We ran hybrid DFT (HSE06) on the Si_Al-Ga_Al associate in theta-Al₂O₃ (charge 0, spin 1/2, on the Al site with 4 O at a mean 1.77 Å and the Al site with 4 O at a mean 1.77 Å, about C1 symmetry, nucleus: Si with 4 O at 1.66 to 1.72 Å, part of the defect and with the most spin) (remark: this charge is never the stable one; the isotropic part lacks core polarization) and found that its weakest principal silicon-29 hyperfine coupling is -322 MHz, its ²⁹Si hyperfine parameter A_2 (principal values ordered by magnitude) is -322 MHz and its largest-magnitude principal component of A(²⁹Si) is -393 MHz. We ran hybrid DFT (HSE06) on the P_Si-Hf_Si associate in quartz (SiO₂) in P3₂21 (charge 0, spin 1/2, about C1 symmetry, nucleus: Si with 4 O at 1.60 to 1.63 Å, 3.14 Å from the atom with the most spin) (remark: this charge is never the stable one; the isotropic part lacks core polarization) and found that its weakest principal silicon-29 hyperfine coupling is -4.81 MHz, its ²⁹Si hyperfine parameter A_2 (principal values ordered by magnitude) is -5.61 MHz and its largest-magnitude principal component of A(²⁹Si) is -10.9 MHz. We ran hybrid DFT (HSE06) on Ca on Si's site in 4H-SiC in P63mc (4H polytype, charge 0, spin 1, on the quasi-cubic site of Si, about Cs symmetry, nucleus: Si with 4 C at 1.87 to 1.89 Å, 4.49 Å from the atom with the most spin, mean of 2 alike) (remark: the isotropic part lacks core polarization) and found that its weakest principal silicon-29 hyperfine coupling is -3.45 MHz, its ²⁹Si hyperfine parameter A_2 (principal values ordered by magnitude) is -3.55 MHz and its largest-magnitude principal component of A(²⁹Si) is -6.64 MHz. We ran hybrid DFT (HSE06) on the Si_Hf-C_O associate in ordered Hf₀.₅Zr₀.₅O₂ in Pc (polar orthorhombic phase, Hf and Zr in alternate (001) planes, charge -1, spin 1/2, on the O site with 2 Hf and 2 Zr at a mean 2.19 Å, about C1 symmetry, nucleus: Si with 3 O at 1.67 to 1.74 Å and 1 C at 1.87 Å, part of the defect, 1.87 Å from the atom with the most spin) (remark: this charge is never the stable one; the isotropic part lacks core polarization) and found that its weakest principal silicon-29 hyperfine coupling is 42.0 MHz, its ²⁹Si hyperfine parameter A_2 (principal values ordered by magnitude) is 43.9 MHz and its largest-magnitude principal component of A(²⁹Si) is 46.0 MHz. When Nb_Si in zinc blende Si₀.₅Ge₀.₅ (an ordered alloy, charge 0, spin 1/2, about D2d symmetry, nucleus: Si with 4 Ge at 2.40 Å, 3.95 Å from the atom with the most spin, mean of 4 alike) is calculated with hybrid DFT (HSE06) (remark: the isotropic part lacks core polarization), the weakest principal silicon-29 hyperfine coupling is -0.93 MHz, the ²⁹Si hyperfine parameter A_2 (principal values ordered by magnitude) is -1.89 MHz and the largest-magnitude principal component of A(²⁹Si) is -1.93 MHz. When the Naᵢ-Zn_Si associate in Si-I (charge 0, spin 1/2, about Cs symmetry, nucleus: Si with 3 Si at 2.33 to 2.40 Å, 1 Zn at 2.45 Å and 1 Na at 2.73 Å, 4.02 Å from the atom with the most spin, mean of 2 alike) is calculated with hybrid DFT (HSE06) (remark: probably depends on the cell's size; rough, as it's sensitive to the k-mesh; the isotropic part lacks core polarization), the weakest principal silicon-29 hyperfine coupling is -2.22 MHz, the ²⁹Si hyperfine parameter A_2 (principal values ordered by magnitude) is -2.66 MHz and the largest-magnitude principal component of A(²⁹Si) is -14.7 MHz. When the P_Si-La_Hf associate in hafnon (HfSiO₄) (charge +1, spin 1/2, about C2v symmetry, nucleus: Si with 4 O at 1.61 to 1.62 Å, 1.62 Å from the atom with the most spin) is calculated with hybrid DFT (HSE06) (remark: the isotropic part lacks core polarization), the weakest principal silicon-29 hyperfine coupling is 14.2 MHz, the ²⁹Si hyperfine parameter A_2 (principal values ordered by magnitude) is 14.5 MHz and the largest-magnitude principal component of A(²⁹Si) is 14.7 MHz.